crystal; space group; case; functional; remark; result
MgMnF4; C2/c; -; vdW-DF2; doubtful: it includes the strain energy of another functional's geometry; enthalpy of formation -3.2 eV atom⁻¹
Heusler HfNi2Al(110) slab; Fm-3m; d_slab = 6.4 Å; DFT-HSE06; -; E_vac − EF 3.9 eV
TiVO4; Pmma; (110) surface, 6.6 Å film; WC; doubtful: it includes the strain energy of another functional's geometry; surface energy 1.2 J m-2
LiSnBr3(11-20) slab; R3c; d_slab = 10.8 Å; rev-vdW-DF2; -; CBM depth below vacuum 4.0 eV
ordered MgGe0.5Si0.5O3; P21/c; neutral missing Si atom, periodic cell with 40 atoms; DFT-r2SCAN; -; "average outward breathing displacement of the defect's nearest neighbours 0.184 angstrom; maximum change in position of a host atom 0.312 angstrom"
ordered SnGe1.5Si0.5N4; R3m; neutral missing Ge atom, periodic cell with 28 atoms; DFT-r2SCAN; -; "total spin magnetic moment of the cell 4 μB; largest local spin magnetic moment μ_spin 0.651 μB"
ordered VMo0.5W0.5O5; P-4; -; PBEsol+DMFT; -; computed E_gap 0.4 eV
Zr3RuZn2; P-3m1; (10-10) surface, 4.0 Å film; DFT-r2SCAN; -; E_vac − EF 3.8 eV
Cd3PCl3; Pm; substitutional Li on the Cd site (site 2 of 3), on 1 of 12 sublattice sites; DFT-r2SCAN; -; "lattice constant a 7.036 angstrom; unit-cell edge length b 4.105 angstrom; unit-cell parameter c 7.317 angstrom; average distance from the dopant site to its 4 nearest neighbors 2.421 angstrom; volume change per atom -0.164 %"
CsGaH4(100) slab; Pnma; d_slab = 14.8 Å; HISS+SOC; doubtful: it includes the strain energy of another functional's geometry; surface energy 0.1 J m-2
Rh3In(100) slab; Pmmn; d_slab = 9.0 Å; rMS-RPBEl; -; density of states within about 0.2 eV of the Fermi energy 1.159 states/eV per atom
PdNi2B; Cmcm; -; DFT-PBEsol; without LO-TO splitting; highest Γ-point phonon frequency 557 cm⁻¹
Al2PSb; I-42d; (110) surface, 8.2 Å film; HSE12; doubtful: it includes the strain energy of another functional's geometry; surface energy 0.8 J m-2
Pt2Pd4In; C2/m; (100) surface, 8.6 Å film; DFT-PBEsol; -; density of states within about 0.2 eV of the Fermi energy 1.236 states/eV per atom
Na5CuO2Te; P4/mmm; substitutional I on the Te site, on 1 of 4 sublattice sites; DFT-PBEsol; doubtful: it includes the strain energy of another functional's geometry; ΔE_sub 0.2 eV
MgCrF6; R-3; substitutional Fe on the Cr site, on 1 of 4 sublattice sites; DFT-r2SCAN; -; "lattice constant a 5.016 angstrom; unit-cell parameter c 13.22 angstrom; average distance from the dopant site to its 6 nearest neighbors 1.850 angstrom; volume change per atom -0.126 %"
Ti2NiAu(110) slab; P4mm; d_slab = 6.7 Å; DFT-PBEsol; -; surface energy 1.8 J m-2
NiCuIn4(101) slab; P4/mmm; d_slab = 14.3 Å; DFT-r2SCAN; -; surface energy 0.9 J m-2
TiV2NiSi2(11-20) slab; R-3m; d_slab = 7.4 Å; DFT-r2SCAN; -; E_vac − EF 4.0 eV
BaIrPtO6(11-20) slab; P312; d_slab = 7.9 Å; DFT-r2SCAN; -; largest local spin magnetic moment μ_spin 0.835 μB
ordered InP0.25As0.5Sb0.25; P-42m; neutral Sb antisite on the As site, vs. pure elements, 32 atoms/cell; DFT-HSE06; doubtful: it includes the strain energy of another functional's geometry; formation enthalpy 0.3 eV
Sc3GaO; Cmcm; -; SevenNet-l3i5 (machine-learned potential); -; lowest Γ-point phonon frequency excluding acoustic modes (imaginary reported as negative) 73.22 cm⁻¹
TiPdCuIn(110) slab; F-43m; d_slab = 6.7 Å; DFT-HSE06; doubtful: it includes the strain energy of another functional's geometry; surface energy 1.6 J m-2
MgGa2(0001) slab; P63/mmc; d_slab = 10.2 Å; HISS; -; E_vac − EF 4.6 eV